Relaxed structures from a DFT study of these cases:
- an As vacancy with added N near the interface of Al2O3 on cation-terminated In0.5Ga0.5As(001)
- an As vacancy near the interface of Al2O3 on cation-terminated In0.5Ga0.5As(001)

They can include metastable forms and reference structures, such as a clean host or a free molecule. Learned potentials proposed many of the starting structures, and made any amorphous part.

A periodic cell (Al58As47Ga28H2In28NO98, charge -2), relaxed in r2SCAN:
262
Lattice="11.849 0 0 0 11.7451 0 0.4268 0.5867 31.418" pbc="T T T"
In 6.515 5.639 0.025
In 0.455 0.138 0.059
Ga 9.091 3.151 0.1
O 7.871 10.608 0.122
Ga 2.656 3.324 0.253
In 11.43 6.607 0.272
In 6.133 0.075 0.461
Ga 8.966 9.286 0.847
Ga 2.898 9.188 0.855
As 4.385 4.741 1.535
As 7.655 1.82 1.668
As 10.259 4.716 1.67
As 1.679 1.677 1.837
As 1.55 7.476 1.833
As 7.532 7.476 1.757
As 10.548 10.781 1.889
As 4.427 10.63 2.012
In 5.931 3.271 3.11
Ga 9.027 0.364 3.248
In 0.05 3.223 3.156
Ga 3.106 6.085 3.216
Ga 8.887 6.081 3.263
In 6.001 8.967 3.315
In 0.081 9.118 3.338
Ga 3.009 0.345 3.412
As 4.471 1.786 4.739
As 10.32 1.829 4.743
As 1.697 4.633 4.668
As 7.535 4.63 4.717
As 10.306 7.566 4.698
As 7.644 10.54 4.654
As 4.345 7.58 4.76
As 1.695 10.54 4.814
In 6.042 0.237 6.186
In 11.902 0.299 6.214
Ga 3.05 3.197 6.202
Ga 8.934 3.22 6.226
In 0.102 6.126 6.17
In 5.986 6.123 6.222
Ga 8.966 9.065 6.174
Ga 3.03 9.063 6.27
As 1.696 1.724 7.678
As 7.604 1.721 7.684
As 4.396 4.647 7.682
As 10.342 4.668 7.656
As 1.655 7.593 7.698
As 7.596 7.618 7.658
As 4.429 10.527 7.675
As 10.323 10.524 7.651
Ga 8.982 6.144 9.128
Ga 3.044 0.218 9.169
Ga 8.981 0.247 9.15
In 6.003 3.189 9.18
In 11.937 3.194 9.162
Ga 3.027 6.099 9.155
In 5.99 9.051 9.185
In 11.904 9.079 9.184
As 4.407 1.691 10.617
As 10.365 1.694 10.613
As 1.672 4.665 10.635
As 7.629 4.688 10.599
As 4.39 7.541 10.618
As 10.347 7.557 10.636
As 7.614 10.523 10.606
As 1.657 10.522 10.665
In 6.05 0.263 12.109
Ga 3.02 3.142 12.089
Ga 9.053 3.24 12.065
In 6.03 6.127 12.126
Ga 2.964 8.926 12.117
Ga 8.961 9.032 12.079
In 11.96 0.298 12.2
In 11.953 6.12 12.188
As 4.362 10.468 13.403
As 7.693 1.78 13.496
As 4.46 4.556 13.505
As 10.342 10.456 13.529
As 10.424 4.592 13.646
As 7.627 7.585 13.596
As 1.62 1.875 13.672
As 1.721 7.456 13.753
Ga 3.048 11.969 14.834
Ga 9.043 0.28 14.936
In 6.043 3.131 15.033
In 5.927 9.082 14.954
Ga 9.065 6.1 15.07
In 11.8 8.93 15.119
Ga 3.114 5.695 15.225
In 0.271 3.516 15.504
As 4.516 1.464 16.348
As 1.664 10.553 16.292
As 7.388 10.811 16.29
N 2.219 4.474 16.436
As 4.481 7.418 16.411
As 10.478 1.566 16.516
As 7.712 4.527 16.521
As 10.327 7.457 16.724
Ga 8.736 9.181 17.434
Ga 3.104 3.069 17.459
In 0.661 5.624 17.631
Ga 2.882 8.836 17.569
In 6.495 6.449 17.775
In 0.548 0.433 18.029
Ga 8.957 2.799 17.982
O 1.458 7.687 18.128
In 6.095 0.42 18.286
O 1.635 2.233 18.449
O 7.376 8.209 18.39
O 7.879 1.516 18.914
O 4.34 3.372 18.89
H 9.685 3.692 19.024
O 3.19 9.863 19.005
O 8.766 10.211 19.107
O 3.507 6.084 19.467
O 4.327 0.723 19.596
O 0.822 4.7 19.664
Al 4.661 4.858 19.732
Al 0.89 8.267 19.651
Al 7.279 9.347 19.747
O 6.177 5.814 19.79
O 11.319 9.268 19.823
O 5.88 10.396 19.751
Al 1.211 3.017 19.971
O 11.721 11.723 19.966
Al 10.189 10.689 20.093
Al 4.128 10.778 20.105
Al 4.381 2.27 20.518
Al 8.057 1.51 20.718
O 11.82 7.085 20.665
O 11.547 2.537 20.771
O 6.306 2.227 20.876
Al 3.18 6.864 20.934
O 2.225 8.307 20.861
O 2.63 2.958 21.039
O 9.637 0.564 21.085
Al 0.529 5.544 21.155
O 7.23 8.25 21.196
O 4.798 4.056 21.337
Al 6.25 6.74 21.324
Al 10.912 8.455 21.448
O 8.606 3.142 21.47
O 9.54 9.713 21.509
Al 11.488 0.867 21.574
O 3.24 10.632 21.772
Al 10.35 3.312 21.87
Al 6.744 3.727 21.863
O 2.196 5.688 21.922
O 7.404 11.976 21.915
O 4.608 6.996 21.963
O 10.999 4.956 22.14
O 4.334 1.246 22.16
O 6.975 5.477 22.346
O 1.291 0.948 22.367
Al 3.121 4.112 22.376
Al 2.155 9.281 22.355
O 9.836 7.464 22.504
Al 8.434 8.636 22.538
O 0.333 9.146 22.52
Al 6.022 1.139 22.557
Al 9.03 11.497 22.764
Al 2.916 12.121 22.788
O 10.9 11.522 23.049
O 11.057 2.396 23.222
O 6.563 2.747 23.327
Al 10.325 6.045 23.411
O 1.647 3.787 23.569
O 2.867 8.129 23.564
Al 1.08 2.099 23.749
O 4.189 4.798 23.655
Al 3.82 6.602 23.738
O 8.531 10.024 23.727
Al 11.858 10.313 23.829
O 8.876 1.201 23.919
O 7.574 7.733 23.868
Al 7.349 6.011 24.013
O 1.831 10.389 24.05
O 9.008 5.212 24.217
O 2.829 1.323 24.333
O 6.194 0.508 24.353
O 11.768 6.39 24.4
Al 7.372 1.813 24.555
Al 1.208 5.134 24.689
O 5.244 6.833 24.749
Al 10.351 1.704 24.843
Al 2.417 9.008 25.035
Al 8.171 8.978 25.128
O 12.126 1.483 25.201
Al 5.06 4.749 25.211
O 6.835 4.845 25.234
O 2.647 5.969 25.227
O 11.041 9.6 25.223
O 6.353 9.587 25.416
O 9.477 7.615 25.565
Al 8.567 4.168 25.689
Al 11.411 7.804 25.671
Al 3.718 1.519 25.849
O 10.258 3.378 25.764
Al 6.092 11.281 25.828
O 4.64 3.096 25.938
Al 5.398 8.189 25.886
O 7.844 2.55 26.039
O 1.26 8.343 26.168
O 3.73 8.801 26.18
O 9.774 0.528 26.252
O 1.049 4.337 26.28
O 4.595 11.864 26.529
O 8.604 9.739 26.716
Al 10.301 10.539 26.683
Al 0.764 1.082 26.811
O 4.548 5.408 26.903
Al 2.635 5.144 26.987
O 11.16 6.6 27.031
O 2.417 1.531 27.1
Al 11.439 3.692 27.065
Al 9.395 6.681 27.05
O 6.585 7.509 27.079
O 12.115 11.211 27.05
O 8.752 5.065 27.241
O 6.964 12.083 27.198
Al 8.481 1.303 27.334
Al 2.61 8.141 27.556
Al 4.872 3.706 27.704
O 11.573 2.098 27.85
O 1.936 6.493 27.956
Al 7.645 8.864 28.041
Al 5.612 6.365 28.117
O 3.115 3.85 28.187
O 10.841 9.477 28.205
Al 5.432 12.156 28.339
Al 12.129 6.237 28.426
O 4.178 7.613 28.378
O 4.927 2.138 28.452
O 8.83 2.688 28.513
O 6.291 4.643 28.452
O 8.877 7.482 28.47
O 6.084 9.736 28.472
Al 12.224 10.452 28.606
Al 3.094 1.996 28.736
Al 8.033 4.24 28.703
O 11.77 4.524 28.666
O 1.973 9.564 28.667
O 9.243 12.073 28.804
O 3.728 11.937 29.135
Al 10.561 1.445 29.202
Al 5.196 8.589 29.431
Al 10.01 8.498 29.456
O 8.461 9.526 29.521
O 11.455 7.205 29.67
O 11.753 11.803 29.709
O 6.169 7.124 29.751
Al 3.035 10.508 29.751
Al 8.077 11.184 29.775
O 6.528 12.072 29.825
O 1.73 2.159 29.9
Al 0.645 3.562 30.005
O 8.329 4.758 30.426
O 10.896 2.704 30.551
O 4.174 9.403 30.58
H 4.117 3.271 30.688
O 1.49 4.672 31.064
O 10.457 8.816 31.184
O 2.137 10.805 31.234

A periodic cell (Al58As47Ga28H2In28NO98, charge -2), relaxed in r2SCAN:
262
Lattice="11.849 0 0 0 11.7451 0 0.4268 0.5867 31.418" pbc="T T T"
In 0.45 0.141 0.059
Ga 9.166 3.152 0.063
O 7.908 10.634 0.134
In 11.379 6.612 0.325
Ga 2.659 3.502 0.394
In 6.157 0.086 0.469
Ga 2.889 9.176 0.873
Ga 8.931 9.274 0.939
As 7.604 1.922 1.638
As 4.18 5.072 1.619
As 10.193 4.746 1.717
As 1.633 1.73 1.836
As 7.388 7.57 1.764
As 1.442 7.561 1.898
As 10.498 10.858 1.893
As 4.396 10.676 2.01
In 5.819 3.486 2.932
Ga 8.933 0.435 3.219
In 11.854 3.273 3.163
Ga 8.77 6.203 3.231
Ga 2.868 6.106 3.338
Ga 2.976 0.419 3.394
In 5.982 9.046 3.356
In 11.86 9.227 3.354
As 4.437 1.922 4.68
As 10.243 1.887 4.736
As 7.453 4.695 4.685
As 10.229 7.657 4.711
As 7.576 10.646 4.713
As 1.528 4.674 4.814
As 4.243 7.666 4.764
As 1.661 10.619 4.831
In 5.967 0.373 6.15
In 11.841 0.375 6.177
Ga 2.999 3.253 6.193
Ga 8.856 3.295 6.184
In 5.903 6.2 6.162
In 11.813 6.218 6.216
Ga 8.897 9.148 6.17
Ga 2.99 9.135 6.272
As 1.635 1.789 7.678
As 7.555 1.797 7.694
As 4.354 4.714 7.683
As 10.228 4.736 7.689
As 1.601 7.655 7.709
As 7.525 7.667 7.65
As 4.387 10.627 7.668
As 10.273 10.606 7.659
Ga 3.001 0.306 9.118
Ga 8.934 0.324 9.133
In 11.871 3.266 9.121
Ga 2.977 6.158 9.123
Ga 8.88 6.206 9.127
In 5.946 9.131 9.134
In 11.854 9.148 9.145
In 5.97 3.268 9.154
As 4.377 1.757 10.599
As 10.318 1.773 10.635
As 1.624 4.713 10.624
As 7.575 4.732 10.646
As 4.362 7.601 10.592
As 10.275 7.639 10.607
As 1.629 10.604 10.61
As 7.567 10.587 10.605
Ga 3.008 3.205 12.035
Ga 2.938 9.032 11.996
In 6.016 0.34 12.077
In 11.944 0.345 12.132
Ga 8.991 3.285 12.085
In 5.956 6.165 12.114
In 11.877 6.187 12.097
Ga 8.913 9.103 12.051
As 4.348 10.496 13.371
As 7.604 1.863 13.547
As 4.344 4.638 13.537
As 10.332 10.531 13.497
As 1.672 1.861 13.632
As 10.391 4.673 13.641
As 1.612 7.646 13.595
As 7.611 7.595 13.569
Ga 3.001 11.905 14.822
Ga 9.087 0.396 14.862
In 5.909 9.078 14.879
Ga 2.821 5.938 14.973
In 5.947 3.26 15.078
Ga 9.041 6.168 15.079
In 11.696 8.944 15.095
In 0.329 3.506 15.274
N 1.785 4.833 16.127
As 7.635 10.639 16.152
As 4.675 1.262 16.292
As 4.384 7.448 16.331
As 1.548 10.586 16.305
As 10.47 1.746 16.503
As 7.662 4.59 16.552
As 10.414 7.356 16.765
Ga 2.896 8.957 17.5
Ga 8.82 9.03 17.49
In 6.391 6.508 17.74
In 0.355 0.434 18.032
Ga 8.94 2.919 18.019
In 1.749 5.616 18.009
In 6.495 11.969 18.068
Ga 3.454 1.905 18.153
O 1.548 7.713 18.158
O 7.316 8.242 18.392
O 1.651 2.065 18.585
O 7.959 1.526 18.924
O 4.412 3.257 18.999
O 3.296 9.878 18.968
H 9.647 3.802 19.079
O 8.767 10.201 19.096
O 3.393 5.916 19.454
O 4.047 0.815 19.618
O 0.863 4.624 19.669
Al 0.885 8.264 19.653
O 5.924 10.555 19.711
Al 4.684 4.766 19.776
O 6.08 5.857 19.76
O 11.311 9.239 19.809
Al 7.263 9.378 19.762
O 11.704 11.691 19.996
Al 1.233 2.931 20.064
Al 10.182 10.668 20.127
Al 4.128 10.838 20.092
O 11.845 7.044 20.635
Al 8.063 1.463 20.745
Al 4.442 2.253 20.7
O 11.53 2.515 20.771
O 2.253 8.277 20.819
O 6.321 2.168 20.908
Al 3.157 6.811 20.953
O 9.634 0.53 21.104
O 2.659 2.942 21.119
Al 0.507 5.499 21.163
O 7.197 8.262 21.188
Al 6.25 6.724 21.327
O 4.829 4.024 21.397
Al 10.92 8.413 21.443
O 8.606 3.1 21.491
O 9.54 9.657 21.491
Al 11.479 0.851 21.633
O 3.259 10.588 21.738
Al 10.344 3.279 21.903
Al 6.786 3.67 21.919
O 2.173 5.645 21.91
O 4.597 6.935 21.919
O 7.419 11.898 21.914
O 10.996 4.921 22.141
O 4.382 1.116 22.184
O 6.986 5.444 22.318
Al 2.18 9.242 22.334
O 1.317 0.918 22.36
Al 3.096 4.104 22.454
O 9.848 7.418 22.475
Al 8.443 8.599 22.538
O 0.359 9.104 22.497
Al 6.063 1.037 22.626
Al 9.039 11.455 22.797
Al 2.913 12.03 22.832
O 10.912 11.454 23.035
O 11.083 2.306 23.192
O 6.575 2.67 23.354
Al 10.331 6.029 23.436
O 2.882 8.096 23.542
O 1.638 3.765 23.596
O 4.194 4.774 23.69
O 8.555 9.971 23.727
Al 1.127 2.053 23.773
Al 3.815 6.573 23.83
O 7.597 7.684 23.838
Al 11.879 10.265 23.829
O 8.897 1.168 23.91
Al 7.348 5.973 24.009
O 1.878 10.378 23.994
O 9.012 5.148 24.157
O 2.862 1.308 24.326
O 11.79 6.355 24.396
O 6.247 12.171 24.364
Al 7.396 1.751 24.597
Al 1.216 5.11 24.741
O 5.283 6.815 24.745
Al 10.382 1.647 24.859
Al 2.449 8.994 25.022
Al 8.186 8.918 25.138
O 12.158 1.397 25.185
Al 5.098 4.675 25.239
O 6.863 4.782 25.2
O 2.66 5.963 25.237
O 11.069 9.553 25.213
O 6.378 9.525 25.394
O 9.515 7.547 25.525
Al 8.624 4.117 25.645
O 10.327 3.337 25.708
Al 11.447 7.772 25.685
Al 6.11 11.202 25.849
Al 3.749 1.473 25.871
O 4.694 3.03 25.935
Al 5.418 8.15 25.933
O 7.901 2.513 26.04
O 1.293 8.321 26.138
O 3.754 8.79 26.15
O 9.8 12.203 26.216
O 1.093 4.295 26.302
O 4.605 11.797 26.499
O 8.629 9.68 26.707
Al 10.324 10.483 26.71
Al 0.794 1.027 26.819
O 4.599 5.354 26.902
Al 2.675 5.108 27.044
O 11.206 6.59 27.045
Al 9.438 6.654 27.05
O 6.658 7.45 27.038
O 12.141 11.153 27.043
O 2.444 1.494 27.096
Al 11.464 3.655 27.08
O 8.843 5.018 27.161
O 6.985 12.042 27.171
Al 8.528 1.208 27.323
Al 2.637 8.116 27.557
Al 4.942 3.648 27.725
O 11.602 2.05 27.817
O 1.952 6.471 27.962
Al 5.708 6.313 28.123
Al 7.652 8.809 28.059
O 3.181 3.805 28.192
O 10.85 9.445 28.22
O 4.222 7.581 28.306
O 4.962 2.069 28.443
O 8.977 2.59 28.419
O 6.41 4.563 28.389
O 6.06 9.692 28.414
Al 5.462 12.075 28.361
Al 12.146 6.214 28.477
O 8.91 7.459 28.453
Al 8.182 4.152 28.619
Al 0.391 10.418 28.623
Al 3.129 1.949 28.749
O 11.813 4.487 28.664
O 1.992 9.526 28.654
O 9.282 11.99 28.776
O 3.754 11.88 29.118
Al 10.569 1.432 29.181
Al 5.212 8.53 29.432
Al 10.005 8.472 29.492
O 8.443 9.49 29.524
O 6.219 7.096 29.695
O 11.471 7.21 29.697
O 11.778 11.784 29.689
Al 3.048 10.464 29.758
Al 8.122 11.153 29.806
O 6.564 12.021 29.818
O 1.77 2.135 29.887
Al 0.689 3.535 30.03
O 8.753 4.693 30.166
O 10.97 2.634 30.558
O 4.17 9.344 30.579
H 4.095 3.4 30.813
O 1.465 4.7 31.067
O 10.409 8.809 31.222
O 2.142 10.798 31.222
In 7.048 5.946 31.393

A periodic cell (Al58As47Ga28H2In28NO98), relaxed in HSE06:
262
Lattice="11.849 0 0 0 11.7451 0 0.4268 0.5867 31.418" pbc="T T T"
In 6.487 5.657 0.027
In 0.496 0.114 0.084
Ga 9.068 3.149 0.077
O 7.865 10.594 0.134
Ga 2.66 3.321 0.25
In 11.408 6.616 0.274
In 6.138 0.057 0.482
Ga 2.912 9.164 0.834
Ga 8.96 9.275 0.852
As 4.394 4.731 1.537
As 7.653 1.814 1.665
As 10.257 4.708 1.657
As 1.69 1.676 1.842
As 1.542 7.471 1.824
As 7.526 7.466 1.763
As 10.558 10.77 1.883
As 4.429 10.61 2.013
In 0.05 3.223 3.136
In 5.94 3.264 3.101
Ga 9.037 0.366 3.231
Ga 3.104 6.082 3.198
Ga 8.892 6.071 3.254
In 6.004 8.959 3.312
In 0.09 9.113 3.329
Ga 3.02 0.337 3.409
As 7.65 10.536 4.637
As 4.484 1.785 4.732
As 10.33 1.831 4.729
As 1.694 4.632 4.652
As 7.535 4.625 4.712
As 4.347 7.576 4.749
As 10.314 7.566 4.689
As 1.694 10.537 4.809
In 0.105 6.123 6.145
In 6.059 0.236 6.157
In 11.905 0.303 6.186
Ga 3.055 3.204 6.176
Ga 8.943 3.221 6.206
In 5.987 6.123 6.195
Ga 3.038 9.061 6.25
Ga 8.973 9.067 6.154
As 10.346 4.675 7.645
As 7.592 7.617 7.637
As 4.448 10.532 7.649
As 10.329 10.539 7.637
As 1.687 1.74 7.652
As 7.616 1.716 7.667
As 4.411 4.647 7.668
As 1.66 7.584 7.679
Ga 3.063 0.248 9.098
Ga 8.989 0.255 9.137
In 6.024 3.188 9.14
In 11.933 3.2 9.134
Ga 3.034 6.097 9.125
Ga 8.973 6.15 9.1
In 6.003 9.057 9.149
In 11.91 9.08 9.129
As 4.43 1.697 10.583
As 10.37 1.712 10.621
As 1.672 4.661 10.617
As 7.631 4.677 10.593
As 4.414 7.538 10.588
As 10.336 7.585 10.592
As 7.607 10.535 10.596
As 1.675 10.552 10.577
Ga 3.057 3.151 12.035
Ga 2.983 8.986 11.993
Ga 8.958 9.049 12.046
In 6.058 0.285 12.081
In 11.998 0.289 12.125
Ga 9.032 3.234 12.072
In 6.012 6.094 12.101
In 11.927 6.138 12.099
As 4.384 10.458 13.369
As 7.629 1.824 13.534
As 4.386 4.592 13.533
As 7.638 7.55 13.549
As 10.376 10.489 13.479
As 1.707 1.816 13.625
As 10.425 4.632 13.62
As 1.646 7.609 13.585
Ga 9.122 0.356 14.847
Ga 3.039 11.867 14.84
In 5.934 9.029 14.871
Ga 2.853 5.899 14.981
In 5.977 3.214 15.086
Ga 9.068 6.128 15.067
In 11.732 8.916 15.091
In 0.357 3.476 15.264
N 1.778 4.823 16.123
As 7.657 10.598 16.127
As 4.696 1.239 16.32
As 4.405 7.418 16.33
As 1.568 10.558 16.315
As 10.483 1.728 16.483
As 7.681 4.569 16.543
As 10.44 7.328 16.742
Ga 2.912 8.924 17.523
Ga 8.829 8.99 17.485
In 6.403 6.474 17.748
In 0.357 0.426 18.013
Ga 8.941 2.888 18.019
In 1.726 5.598 18.005
In 6.533 11.925 18.048
Ga 3.454 1.882 18.185
O 1.546 7.691 18.168
O 7.328 8.208 18.389
O 1.645 2.043 18.599
O 7.936 1.516 18.927
O 4.396 3.246 19.02
O 3.361 9.843 18.97
H 9.661 3.766 19.079
O 8.764 10.178 19.073
O 3.363 5.898 19.453
O 4.033 0.808 19.651
O 0.84 4.609 19.664
Al 0.856 8.24 19.651
Al 7.264 9.354 19.749
O 5.949 10.561 19.7
Al 4.655 4.758 19.79
O 6.052 5.845 19.759
O 11.302 9.232 19.811
O 11.665 11.69 19.962
Al 1.22 2.921 20.071
Al 10.16 10.651 20.117
Al 4.142 10.832 20.097
O 11.813 7.03 20.632
Al 4.426 2.253 20.721
Al 8.037 1.471 20.752
O 11.522 2.505 20.799
O 2.226 8.275 20.811
O 6.303 2.183 20.93
Al 3.124 6.805 20.943
O 9.609 0.525 21.101
O 2.638 2.941 21.131
Al 0.476 5.486 21.156
O 7.17 8.252 21.185
Al 6.222 6.718 21.322
O 4.802 4.028 21.413
Al 10.895 8.404 21.439
O 8.591 3.103 21.497
O 9.513 9.635 21.468
Al 11.464 0.825 21.598
O 3.241 10.6 21.737
Al 10.326 3.27 21.915
Al 6.774 3.68 21.928
O 2.14 5.645 21.907
O 4.564 6.927 21.91
O 7.406 11.935 21.952
O 10.965 4.92 22.145
O 4.366 1.131 22.219
O 6.965 5.456 22.331
Al 2.16 9.25 22.317
O 1.283 0.925 22.371
Al 3.069 4.111 22.453
O 9.82 7.42 22.482
Al 8.42 8.604 22.529
O 0.337 9.1 22.49
Al 6.047 1.067 22.655
Al 9.026 11.487 22.801
Al 2.887 12.042 22.834
O 10.899 11.461 23.008
O 11.05 2.356 23.244
O 6.57 2.696 23.373
Al 10.296 6.027 23.432
O 2.863 8.106 23.527
O 1.616 3.776 23.605
O 4.16 4.793 23.691
O 8.547 9.988 23.708
Al 1.074 2.071 23.769
Al 3.795 6.587 23.798
Al 11.86 10.271 23.802
O 8.898 1.175 23.948
O 7.572 7.715 23.854
Al 7.315 6.002 24.019
O 1.851 10.377 23.984
O 8.977 5.193 24.216
O 2.819 1.299 24.347
O 6.239 0.467 24.407
O 11.746 6.373 24.4
Al 7.4 1.779 24.606
Al 1.179 5.132 24.722
O 5.258 6.845 24.724
Al 10.344 1.717 24.905
Al 2.421 8.992 25.001
Al 8.178 8.963 25.123
O 12.119 1.477 25.22
Al 5.055 4.701 25.231
O 6.817 4.825 25.228
O 2.62 5.985 25.22
O 11.052 9.596 25.21
O 6.37 9.576 25.419
O 9.481 7.606 25.55
Al 8.561 4.174 25.712
Al 11.407 7.802 25.672
O 10.267 3.398 25.785
Al 3.714 1.498 25.876
Al 5.407 8.185 25.888
Al 6.115 11.255 25.895
O 4.632 3.073 25.953
O 7.87 2.553 26.052
O 1.263 8.347 26.134
O 3.731 8.797 26.137
O 9.774 0.541 26.292
O 1.047 4.344 26.305
O 4.61 11.861 26.549
O 8.618 9.741 26.695
Al 10.31 10.543 26.684
Al 0.762 1.084 26.831
O 4.531 5.4 26.883
Al 2.628 5.146 27.005
O 11.157 6.611 27.034
O 12.116 11.211 27.046
O 2.414 1.523 27.116
Al 11.439 3.699 27.099
Al 9.391 6.695 27.053
O 6.597 7.499 27.065
O 8.729 5.092 27.244
O 6.978 12.096 27.238
Al 8.488 1.333 27.392
Al 2.615 8.147 27.531
Al 4.855 3.708 27.72
O 11.573 2.099 27.867
O 1.933 6.51 27.946
Al 7.655 8.879 28.032
Al 5.608 6.371 28.104
O 3.108 3.854 28.194
O 10.848 9.486 28.196
O 4.189 7.621 28.331
O 6.26 4.662 28.449
Al 12.129 6.25 28.432
O 6.087 9.73 28.439
Al 5.437 12.175 28.37
O 4.919 2.148 28.471
O 8.749 2.729 28.521
O 8.879 7.504 28.466
O 1.992 9.568 28.638
Al 0.395 10.439 28.593
Al 7.996 4.274 28.715
O 11.774 4.536 28.682
Al 3.09 1.996 28.755
O 9.261 12.123 28.859
O 3.734 11.943 29.143
Al 10.642 1.399 29.246
Al 5.2 8.59 29.401
Al 10.012 8.514 29.451
O 8.472 9.557 29.496
O 6.155 7.126 29.742
O 11.466 7.226 29.67
Al 3.046 10.505 29.738
O 11.804 11.779 29.716
Al 8.086 11.205 29.79
O 6.526 12.066 29.849
O 1.722 2.157 29.908
Al 0.644 3.564 30.023
O 8.296 4.783 30.438
O 10.893 2.703 30.549
O 4.179 9.392 30.555
H 4.12 3.263 30.682
O 1.494 4.663 31.076
O 10.437 8.805 31.182
O 2.155 10.788 31.223
